Calculated properties

non-crystalline InGaZnO4, In atom (bonded to 5 O; 2.24 Å from the defect) at an O vacancy (charge +2; the missing O was bonded to 1 In and 2 Zn; nearest metals In at 2.2 Å, Zn at 2.4 Å, Zn at 2.5 Å, Ga at 2.7 Å and Ga at 2.8 Å) by LAK on r2SCAN geometries (remark: such values missed their lab check, which had only other elements; a learned potential made the glass; the sign means little, as η is near 1) → ¹¹⁵In NMR quadrupolar coupling parameter C_Q 205 MHz
amorphous In-Ga-Zn oxide (In:Ga:Zn = 3:1:2), In atom (bonded to 5 O; 2.70 Å from the defect) at interstitial H (charge +1; as a hydroxyl; nearest metals Zn at 2.4 Å, In at 2.7 Å, In at 2.7 Å, In at 2.7 Å and Ga at 3.4 Å) by HSE06 on r2SCAN geometries (remark: such values missed their lab check, which had only other elements; a learned potential made the glass) → ¹¹⁵In NMR quadrupolar coupling parameter C_Q 162 MHz
non-crystalline In–Ga–Zn oxide with [In]:[Ga]:[Zn] = 3:1:1, In atom (bonded to 5 O; 2.71 Å from the defect) at interstitial H (charge -1; as a hydroxyl; nearest metals In at 2.7 Å, In at 2.7 Å, In at 2.9 Å, In at 3.0 Å and Ga at 3.0 Å) by HSE06 on r2SCAN geometries (remark: such values missed their lab check, which had only other elements; a learned potential made the glass; metals trap two of the electrons, and in HSE06 such forms are almost never as stable as charge +1) → ¹¹⁵In NMR quadrupolar coupling parameter C_Q 281 MHz
a-InGaO (In:Ga = 3:1), In atom (bonded to 5 O; 3.77 Å from the defect) at an O vacancy holding two H (charge +2; as one H on metal and a hydroxyl; the missing O was bonded to 1 In and 2 Ga; nearest metals In at 1.8 Å, Ga at 1.8 Å, Ga at 2.7 Å, Ga at 2.9 Å and Ga at 3.5 Å) by HSE06 on r2SCAN geometries (remark: such values missed their lab check, which had only other elements; a learned potential made the glass) → ¹¹⁵In NMR quadrupolar coupling parameter C_Q 256 MHz
non-crystalline In2O3, In atom (bonded to 5 O; 2.88 Å from the defect) at interstitial H (charge -1; as a hydroxyl; nearest metals In at 2.6 Å, In at 2.6 Å, In at 2.8 Å, In at 2.9 Å and In at 3.0 Å) by HSE06 on r2SCAN geometries (remark: such values missed their lab check, which had only other elements; a learned potential made the glass; it may ionize in a larger cell; metals trap two of the electrons, and in HSE06 such forms are almost never as stable as charge +1; includes a lasting rearrangement of the glass) → ¹¹⁵In NMR quadrupolar coupling parameter C_Q -364 MHz
non-crystalline In–Ga–Zn oxide with [In]:[Ga]:[Zn] = 5:1:6, In atom (bonded to 6 O at 2.10 to 2.25 Å), sample 2, generated by quenching, no defect introduced by r2SCAN (remark: such values missed their lab check, which had only other elements; a learned potential made the glass) → ¹¹⁵In NMR quadrupolar coupling parameter C_Q 154 MHz, EFG asymmetry parameter η 0.83
non-crystalline In–Ga–Zn oxide with [In]:[Ga]:[Zn] = 2:1:1, In atom (bonded to 5 O at 2.04 to 2.23 Å), sample 1, generated by quenching, no defect introduced by r2SCAN (remark: such values missed their lab check, which had only other elements; a learned potential made the glass) → ¹¹⁵In NMR quadrupolar coupling parameter C_Q 172 MHz, EFG asymmetry parameter η 0.44
non-crystalline In–Ga–Zn oxide with [In]:[Ga]:[Zn] = 4:2:3, In atom (bonded to 5 O; 3.60 Å from the defect) at an O vacancy holding one H (charge -1; as H on metal; the missing O was bonded to 1 In, 1 Ga and 1 Zn; nearest metals Ga at 1.4 Å, In at 1.8 Å, Zn at 2.2 Å, In at 3.2 Å and Zn at 3.3 Å) by LAK on r2SCAN geometries (remark: such values missed their lab check, which had only other elements; a learned potential made the glass; it may ionize in a larger cell; metals trap two of the electrons, and in HSE06 such forms are almost never as stable as charge +1) → ¹¹⁵In NMR quadrupolar coupling parameter C_Q 199 MHz